We ran CCSD(T)//ωB97X-D3(BJ) on the gas-phase ligand exchange MoHCl3 + BH3 → MoH2Cl2 + BH2Cl (remark: not checked against measurements) and found that its enthalpy change of the reaction at 298 K is 48.1 kJ mol⁻¹.
We ran harmonic transition-state theory on optB88-vdW//rev-vdW-DF2 on the reaction Ni(tmeda)Cl2* → Ni(CH3N(CH2)CH2CH2N(CH3)CH3)Cl2* + H* on Al/Ni-terminated NiAl(110) precovered with 21.9 Ni per nm² (1.64 nm² cell, tmeda: tetramethylethylenediamine) (remark: the same calculation in rev-vdW-DF2 missed its lab check on clean surfaces' barriers; the program warned about an electronic state; may be too fast, as any rise to the separated fragments isn't counted) and found that its log10 of the reaction probability per gas-surface collision at 300 °C is 0.0.
We ran r2SCAN on a Zn atom (bonded to 4 O; 3.32 Å from the defect) at interstitial H (charge +1; as a hydroxyl; nearest metals In at 2.6 Å, In at 2.6 Å, In at 2.8 Å, Zn at 2.9 Å and Zn at 3.1 Å) in In-Zn-O in the amorphous phase (In:Zn at. ratio 1:1) (remark: such values missed their lab check; a learned potential made the glass; the sign means little, as η is near 1) and found that its ⁶⁷Zn quadrupole coupling C_Q (eQV_zz/h) is 14.8 MHz and its asymmetry parameter η of the electric field gradient tensor is 0.98.
We ran PBEsol at r2SCAN's lattice on the Mg-P pair (MgSi–PSi) in 4H-silicon carbide (4H polytype, 0 charge state, C1 symmetry) and found that its minimum P-C bond distance at the defect site is 1.743 angstrom.
When gaseous Ti(NH2)3(NMe2) (name: triamido(dimethylamido)titanium) is calculated with binary-encounter-Bethe (BEB) theory on G0W0 levels//ωB97X-D3(BJ) (remark: not checked against measurements), the total electron-impact ionization cross section at the peak is 22.2 Å² and the electron ionization (EI) cross-section peak energy is 74 eV.
When an In atom (bonded to 5 O; 2.62 Å from the defect) at interstitial H (charge -1; as a hydroxyl; nearest metals In at 2.6 Å, Ga at 2.8 Å, In at 2.9 Å, Ga at 3.0 Å and In at 3.1 Å) in amorphous multicomponent oxide with In, Ga and Zn cations in a mole ratio of 2:3:1 is calculated with LAK on r2SCAN geometries (remark: such values missed their lab check, which had only other elements; a learned potential made the glass; metals trap two of the electrons, and in HSE06 such forms are almost never as stable as charge +1; includes a lasting rearrangement of the glass), the C_Q (e²qQ/h) of ¹¹⁵In is 159 MHz.
When the nearest metal to an H on metal at an O vacancy holding one H (charge +1) in amorphous multicomponent oxide with In, Ga and Zn cations in a mole ratio of 4:1:1 is calculated with r2SCAN ΔSCF (remark: not checked against measurements; a learned potential made the glass), the 1σ width of the Ga 2p core-level shift (CLS) distribution for the 6 sites where that species is Ga is 0.21 eV.
We ran G0W0@ωB97X-D3(BJ)//ωB97X-D3(BJ) on gaseous Sb(OMe)2 (name: dimethoxoantimony) (remark: not checked against measurements) and found that its negative of the energy of occupied level 19 relative to vacuum, counted from the highest, degenerate levels grouped is 30.7 eV.
When an In atom (with a share of the trapped electrons; neighbours O at 2.06, 2.21 and 2.33 Å; nearest metal Ga at 2.70 Å; 2.45 Å from the defect) at interstitial H (charge -1; as a hydroxyl; nearest metals Zn at 2.3 Å, Zn at 2.4 Å, In at 2.4 Å, Zn at 2.5 Å and Ga at 3.3 Å) in amorphous In-Ga-Zn oxide (In:Ga:Zn = 2:1:2) is calculated with HSE06 ΔSCF on r2SCAN geometries (remark: not checked against measurements; a learned potential made the glass; it may ionize in a larger cell; metals trap two of the electrons, and in HSE06 such forms are almost never as stable as charge +1; without the cell's charged background, about 0.2 eV higher per unit of positive charge), the In 3d core-level shift (CLS) from the mean In binding energy in the pristine film is -0.66 eV.
We ran HISS on Ca on Ga's site next to a vacancy of Ga in wurtzite GaN [P63mc] (net spin 2 μB at charge -2 and 1 μB at charge -3) (remark: one charge is never the lowest (negative U); the pair isn't bound at some charges; from an extrapolated curve; such barriers missed their lab check, and real ones can be far lower) and found that its classical barrier for electron capture at charge state -2 (configuration-coordinate diagram) is 0.24 eV and its hole capture barrier Eb (classical, CCD, initial charge state q = -3) is 1.37 eV.
When decomposition of surface-bound cyclo[CH(SiCl3)CHCHCHCH] to surface cyclopentadienyl and surface SiCl3 on Mo5Si3(110) terminated by Si is calculated with rev-vdW-DF2, the transition-state Si–C bond length for the bond being broken is 2.46 angstrom, the abs(ν_imag) at the TS, rigid slab is 195 1/cm, the net charge on the adsorbate at the saddle point (Bader partitioning) is -1.73 e and the zero-point energy contribution to the forward activation barrier is -0.09 eV.
When Y on Hf's site next to interstitial H in monoclinic HfO2 [P21/c] (charge -1, spin 1/2, about C1 symmetry, nucleus: Hf with 7 O at 2.05 to 2.24 Å, 3.54 Å from the atom with the most spin) is calculated with r2SCAN on HSE06 geometries (remark: this charge is never the stable one), the net unpaired spin inside the atomic Voronoi polyhedron is 0.013 electrons.
We ran HSE06 on r2SCAN geometries on a Ga atom (neighbours O at 1.83, 1.84 and 1.91 Å; H at 1.55 Å; nearest metal Ga at 2.98 Å; 1.55 Å from the defect) at interstitial H (charge -1; as H on metal; nearest metals Ga at 1.6 Å, Zn at 2.2 Å, Zn at 2.8 Å, Ga at 2.9 Å and Ga at 3.0 Å) in amorphous Ga-Zn oxide (Ga:Zn = 5:1) (remark: such values missed their lab check; a learned potential made the glass; usually not the lowest form at this charge) and found that its ⁷¹Ga QCC (C_Q) is -19.4 MHz and its asymmetry parameter η of the electric field gradient tensor is 0.79.
We ran TASK on V_Si + 2 H near the Si4O5N2/Si(001) interface (3.4 Å deep in Si, measured from interface 1) (remark: one site in one model; shallow levels aren't counted) and found that its q(EF = E_VBM), Si is 0.00 e and its charge state of lowest formation energy at the Si conduction band minimum is -1 e.
When a Co-for-C substitution (CoC) in silicon carbodiimide nitride [Aea2, orthorhombic] (μ_Co = 0 eV and μ_C = 0 eV, referenced to the elements) is calculated with r2SCAN with HSE06 band edges (remark: the host itself is unstable; the chemical potentials are unsure; not converged with the cell's size; not checked against measurements), the formation energy in the +1 charge state with the Fermi level at the valence band maximum is 3.26 eV, the formation energy in the 0 charge state with the Fermi level at the valence band maximum is 4.39 eV, the formation energy in the -1 charge state with the Fermi level at the valence band maximum is 7.52 eV, the formation energy in the -2 charge state with the Fermi level at the valence band maximum is 10.99 eV and the formation energy ΔEf with the Fermi level at the center of the bandgap is 4.39 eV.
We ran r2SCAN on H_i in a-In-Ga-Zn-O (In:Ga:Zn = 2:1:3) (model 7 (162 atoms/cell), Fermi level at EC, reservoir ½H2) (remark: a learned potential made the glass; the activation energy is too high, to judge by measurements) and found that its sum of the lowest formation energy and the long-range migration barrier, charge +1 is 0.01 eV.